DFT results

When a Zn atom (bonded to 4 O; 2.99 Å from the defect) at an O vacancy holding two H (charge 0; as two H on metals; the missing O was bonded to 1 In and 3 Zn; nearest metals Zn at 1.8 Å, In at 1.8 Å, Zn at 2.2 Å, Zn at 2.7 Å and In at 3.2 Å) in amorphous In-Zn oxide (In:Zn = 1:2) is calculated with r2SCAN (remark: such values missed their lab check; a learned potential made the glass), the quadrupole coupling C_Q of ⁶⁷Zn is -12.8 MHz and the field-gradient asymmetry η is 0.78.

When a Zn atom (bonded to 5 O; 3.85 Å from the defect) at an O vacancy holding two H (charge +2; as one H on metal and a hydroxyl; the missing O was bonded to 2 In and 1 Ga; nearest metals In at 2.0 Å, In at 2.1 Å, Ga at 2.8 Å, Ga at 3.0 Å and Ga at 3.4 Å) in non-crystalline In–Ga–Zn oxide with [In]:[Ga]:[Zn] = 3:2:1 is calculated with HSE06 on r2SCAN geometries (remark: such values missed their lab check; a learned potential made the glass), the quadrupole coupling C_Q of ⁶⁷Zn is 21.7 MHz.

When a Zn atom (bonded to 4 O; 2.58 Å from the defect) at interstitial H (charge -1; as a hydroxyl; nearest metals Ga at 2.3 Å, Zn at 2.4 Å, Zn at 2.6 Å, Zn at 2.7 Å and Zn at 2.9 Å) in amorphous Ga-Zn oxide (Ga:Zn = 1:1) is calculated with HSE06 on r2SCAN geometries (remark: such values missed their lab check; a learned potential made the glass; metals trap two of the electrons), the quadrupole coupling C_Q of ⁶⁷Zn is -18.0 MHz.

When a Zn atom (bonded to 5 O at 1.94 to 2.10 Å) in non-crystalline Ga-Zn oxide of metal composition Ga:Zn = 1:2 (melt-quench model no. 3, without defects) is calculated with LAK on r2SCAN geometries (remark: such values missed their lab check; a learned potential made the glass), the quadrupole coupling C_Q of ⁶⁷Zn is 14.9 MHz.

When a Zn atom (bonded to 4 O at 1.90 to 2.02 Å) in non-crystalline In–Ga–Zn oxide with [In]:[Ga]:[Zn] = 2:1:2 (melt-quench model no. 5, without defects) is calculated with LAK on r2SCAN geometries (remark: such values missed their lab check; a learned potential made the glass), the quadrupole coupling C_Q of ⁶⁷Zn is 16.4 MHz.

We ran HSE06 on r2SCAN geometries on a Zn atom (bonded to 4 O; 2.99 Å from the defect) at interstitial H (charge -1; as H on metal; nearest metals In at 1.8 Å, Zn at 1.8 Å, Zn at 2.8 Å, Zn at 2.9 Å and Zn at 3.0 Å) in non-crystalline In-Zn oxide of metal composition In:Zn = 1:5 (remark: such values missed their lab check; a learned potential made the glass; usually not the lowest form at this charge) and found that its quadrupole coupling C_Q of ⁶⁷Zn is 19.4 MHz.

We ran r2SCAN on a Zn atom (bonded to 4 O; 3.70 Å from the defect) at interstitial H (charge +1; as a hydroxyl; nearest metals Zn at 2.3 Å, In at 2.5 Å, In at 2.5 Å, In at 2.7 Å and In at 2.8 Å) in non-crystalline In-Zn oxide of metal composition In:Zn = 1:3 (remark: such values missed their lab check; a learned potential made the glass) and found that its quadrupole coupling C_Q of ⁶⁷Zn is 36.0 MHz and its field-gradient asymmetry η is 0.74.

When a Zn atom (bonded to 4 O; 3.96 Å from the defect) at an O vacancy with one H 2.2 Å away (charge -1; as H on metal; the missing O was bonded to 1 Ga and 2 Zn; the metals nearest to the vacant site are Zn at 1.6 Å, Ga at 1.7 Å, Zn at 1.7 Å, Zn at 2.7 Å and Zn at 3.3 Å) in amorphous-phase InGaZnO4 is calculated with LAK on r2SCAN geometries (remark: such values missed their lab check; a learned potential made the glass; it may ionize in a larger cell; metals trap two of the electrons, and in HSE06 such forms are almost never as stable as charge +1), the quadrupole coupling C_Q of ⁶⁷Zn is 29.8 MHz.

We ran HSE06 on r2SCAN geometries on a Zn atom (bonded to 4 O; to 5 O without the defect; 2.03 Å from the defect) at an O vacancy holding one H (charge +1; as H on metal; the missing O was bonded to 4 Zn; nearest metals Zn at 1.9 Å, Zn at 2.0 Å, Zn at 2.0 Å, Zn at 2.4 Å and Zn at 3.1 Å) in non-crystalline Ga-Zn oxide of metal composition Ga:Zn = 1:5 (remark: such values missed their lab check; a learned potential made the glass) and found that its quadrupole coupling C_Q of ⁶⁷Zn is -24.0 MHz.

When a Zn atom (bonded to 4 O; 3.48 Å from the defect) at interstitial H (charge -1; as a hydroxyl; nearest metals Ga at 2.4 Å, In at 2.7 Å, Ga at 3.0 Å, Ga at 3.3 Å and Ga at 3.4 Å) in amorphous In-Ga-Zn oxide (In:Ga:Zn = 1:4:1) is calculated with r2SCAN (remark: such values missed their lab check; a learned potential made the glass; metals trap two of the electrons, and in HSE06 such forms are almost never as stable as charge +1; includes a lasting rearrangement of the glass), the quadrupole coupling C_Q of ⁶⁷Zn is -29.3 MHz and the field-gradient asymmetry η is 0.44.

We ran r2SCAN with semicore states on a Zn atom (bonded to 4 O at 1.86 to 2.11 Å) in non-crystalline In-Zn oxide of metal composition In:Zn = 2:1 (melt-quench model no. 6, without defects) (remark: such values missed their lab check; a learned potential made the glass) and found that its quadrupole coupling C_Q of ⁶⁷Zn is -36.4 MHz.

When a Zn atom (bonded to 4 O at 1.94 to 2.03 Å) in non-crystalline In–Ga–Zn oxide with [In]:[Ga]:[Zn] = 1:3:6 (melt-quench model no. 8, without defects) is calculated with LAK on r2SCAN geometries (remark: such values missed their lab check; a learned potential made the glass), the quadrupole coupling C_Q of ⁶⁷Zn is 20.5 MHz.

When a Zn atom (bonded to 4 O; 3.91 Å from the defect) at an O vacancy (charge +2; the missing O was bonded to 3 In and 1 Zn; nearest metals Zn at 2.1 Å, In at 2.5 Å, In at 2.6 Å, In at 2.8 Å and Zn at 3.1 Å) in non-crystalline In–Ga–Zn oxide with [In]:[Ga]:[Zn] = 5:1:3 is calculated with HSE06 on r2SCAN geometries (remark: such values missed their lab check; a learned potential made the glass; includes a lasting rearrangement of the glass), the quadrupole coupling C_Q of ⁶⁷Zn is -22.9 MHz.

We ran HSE06 on r2SCAN geometries on a Zn atom (bonded to 4 O; 3.53 Å from the defect) at an O vacancy with one H 2.7 Å away (charge -1; as H on metal; the missing O was bonded to 2 In and 2 Zn; the metals nearest to the vacant site are In at 1.7 Å, Zn at 1.9 Å, In at 2.0 Å, Zn at 2.7 Å and Ga at 3.6 Å) in amorphous In-Ga-Zn oxide (In:Ga:Zn = 5:1:6) (remark: such values missed their lab check; a learned potential made the glass; it may ionize in a larger cell; metals trap two of the electrons, and in HSE06 such forms are almost never as stable as charge +1; the sign means little, as η is near 1) and found that its quadrupole coupling C_Q of ⁶⁷Zn is -26.9 MHz.

When a Zn atom (bonded to 4 O at 1.93 to 1.98 Å) in amorphous In-Ga-Zn oxide (In:Ga:Zn = 1:1:4) (defect-free, quenched sample 6) is calculated with r2SCAN with semicore states (remark: such values missed their lab check; a learned potential made the glass), the quadrupole coupling C_Q of ⁶⁷Zn is 12.2 MHz.

When a Zn atom (neighbours O at 1.94, 1.97 and 2.03 Å; H at 1.67 Å; nearest metal Zn at 2.91 Å; 1.67 Å from the defect) at interstitial H (charge -1; as H on metal; nearest metals Zn at 1.7 Å, Ga at 1.8 Å, In at 2.6 Å, Ga at 3.0 Å and Zn at 3.0 Å) in non-crystalline In–Ga–Zn oxide with [In]:[Ga]:[Zn] = 2:1:3 is calculated with LAK on r2SCAN geometries (remark: such values missed their lab check; a learned potential made the glass; usually not the lowest form at this charge), the quadrupole coupling C_Q of ⁶⁷Zn is 14.2 MHz and the field-gradient asymmetry η is 0.80.